Calculated properties

Calculations on thermal ALD of TiSi on Si-terminated TiSi(210) (axes b < c < a) from Ti(C6H6)2, then Si2Cl6, then H2 (doses: 10 Pa for 2 s then 100 Pa for 10 s then 100 Pa for 10 s, with 5 s purges) with a mean-field microkinetic model on r2SCAN+rVV10//rev-vdW-DF2 (worse than guessing on published processes) (remark: this model missed its lab check; the model has no sink for the precursor's carbon, so any that stays limits growth; some by-products' volatility is assumed; self-limited growth, with solid TiC favoured) yield a net GPC (Si, 400 °C) of 0.52 atoms/nm² and a net GPC (Ti, 400 °C) of 0.51 atoms/nm².